First-principles data

When a neutral Te vacancy in Ga2S2Te [I41md] (40-atom cell, from the pure elements) is calculated with PBE+D3 (remark: doubtful: it includes the strain energy of another functional's geometry), the formation energy is 2.2 eV. We ran PBE on As substituting for Te (As<sub>Te</sub>) (next to 3 Re) in MoRe<sub>3</sub>S<sub>4</sub>Te<sub>4</sub> [No. 160] (1 in 8) and found that its substitution energy E<sub>sub</sub> is 0.4 eV. When LuAlO<sub>3</sub> [No. 155] is calculated with LDA, the a-axis lattice constant is 5.215 Å, the length of lattice vector c is 13.64 Å, the volumetric mass density is 7.750 g/cc, the mean nearest-neighbor separation is 1.978 Å and the mean bond length at the Lu site for 6-fold coordination is 2.196 Å. Measurements on LuAlO3 (perovskite, Pnma) find a density of 8.34 g/cm³ (single crystal). We ran PBEsol on Tl3InS4 [I422] (remark: doubtful: the cell and its end members may not have kept one structure) and found that its mixing energy relative to TlS and InS in the I4/mcm structure is 94.90 meV atom⁻¹. We ran PBE on an Al<sub>2</sub>NP(11-20) slab [No. 156] (3.5 Å film) and found that its electron affinity is 3.1 eV. When an ultrathin sheet of ordered GaTe<sub>0.5</sub>S<sub>0.5</sub> is calculated with PW91, the E<sub>vac</sub> − E<sub>VBM</sub> is 5.6 eV. When a neutral C vacancy defect (Va<sub>C</sub>) (next to 6 Ti) in Ti<sub>3</sub>VSi<sub>2</sub>C<sub>2</sub> [No. 156] (32-atom cell, from the pure elements) is calculated with r²SCAN+D3(BJ)-ATM, the formation energy is 3.0 eV. When MoTaS<sub>2</sub>Se<sub>2</sub> [No. 156] is calculated with PBE+D3(BJ), the electronic density of states near the Fermi level (within about 0.4 eV) is 0.354 states/eV per atom. When a rock-salt AlN(001) slab (4.0 Å film) is calculated with PBEsol, the electron affinity is 2.0 eV. As measured, AlN (phase not stated) has an electron affinity of 1.9 eV (clean surface, approximate). When neutral antisite As on the P sublattice (As<sub>P</sub>) (site 3 of 3) in In<sub>4</sub>Ga<sub>2</sub>P<sub>3</sub>As<sub>3</sub> [No. 1] (24-atom cell, from the pure elements) is calculated with PBEsol, the formation energy is 0.0 eV. We ran PBE on a Pd<sub>2</sub>Ni<sub>3</sub>(100) slab [No. 12] (11.2 Å film) and found that its E<sub>vac</sub> − E<sub>F</sub> is 4.8 eV. We ran r2SCAN on a rock-salt AgCl(001) slab (8.4 Å film) and found that its computed band gap is 1.7 eV. When bulk AgCl (Fm-3m) is measured, the band gap is 3.2 eV (indirect). When MoB<sub>4</sub> [No. 71] is calculated with PET-OMat-S (machine-learned potential), the atomic volume is 9 A^3/atom. When ordered Zr<sub>0.25</sub>Ti<sub>0.75</sub>Si [No. 6] is calculated with PBEsol, the electronic density of states near the Fermi level (within about 0.4 eV) is 0.389 states/eV per atom. When vanadium substituting for Ti in C54-TiSi<sub>2</sub> (25% V) is calculated with PW91, the electronic density of states near the Fermi level (within about 0.4 eV) is 0.329 states/eV per atom. When CdHg2Zn5S8 [Pm] is calculated with Stillinger-Weber (force field), the K<sub>0</sub> is 85 GPa.